First-principles data

Within HSE06 with spin-orbit coupling, NaH3Se2O6 (sodium trihydrogen selenite) (P2_1/c) (geometry optimized with r2SCAN) is found to have a calculated Eg^dir of 5.96 eV. Measurements on it find an optical gap of 4.95 eV (α, single crystal, 293 K, optical absorption edge).
sulvanite Cu3VS4 (P-43m) (on the r2SCAN structure) was studied in HISS, where its calculated Eg^dir equals 2.61 eV.
fluorite calcium fluoride was studied in HSE, where its calculated Eg^dir equals 9.61 eV. Experimentally, it has a smallest direct gap of 11.7 eV (fluorite, single crystal, Γ15-Γ1 interband transition, above exciton peak, reflection spectra).
BaAl4Se7 (Pc) (after r2SCAN+rVV10 structural relaxation) was studied in GLLB-SC, where its calculated Eg^dir equals 4.48 eV.
Within G0W0@r²SCAN, antifluorite sodium selenide (after r2SCAN+rVV10 structural relaxation) is found to have a calculated Eg^dir of 4.22 eV.
Within an optimally tuned hybrid with spin-orbit coupling, Na2ZnGe2S6 (Cc) (on the r2SCAN structure) is found to have a calculated Eg^dir of 4.37 eV. Measurements on it find a band gap of 3.25 eV.
skutterudite iridium triantimonide (geometry optimized with r2SCAN) was studied in r²SCAN0, where its calculated Eg^dir equals 1.38 eV.
Within PBE0, KAsSe2 (Cc) (after r2SCAN+rVV10 structural relaxation) is found to have a calculated Eg^dir of 3.07 eV.
Within HLE17, stannite-type CCoTS (geometry optimized with r2SCAN) is found to have a calculated Eg^dir of 0.89 eV.
monoclinic silver orthovanadate (geometry optimized with r2SCAN) was studied in mTASK, where its calculated Eg^dir equals 2.08 eV.
ZrI3 (Pmmn) was studied in HSEsol, where its calculated Eg^dir equals 0.98 eV.
Within PBE0, cubic perovskite potassium nickel trifluoride is found to have a calculated Eg^dir of 7.00 eV. Measurements on KNiF3 (Pm-3m) find a band gap of 6.2 eV (cubic perovskite, approximate value).
Within B3LYP, TlBiS2 (R-3m) is found to have a calculated Eg^dir of 1.55 eV. In the lab, it shows a band gap of 0.4 eV.
Within rVV10, CuCd(SeO3)2 (P2_1/c) is found to have a calculated Eg^dir of 0.93 eV.
Within HSE06+D3, C-type scandia is found to have a calculated Eg^dir of 5.75 eV. Experimentally, Sc2O3 (Ia-3) has a band gap of 5.7 eV.
Within B3LYP, NaB15 (Imma) is found to have a calculated Eg^dir of 1.18 eV.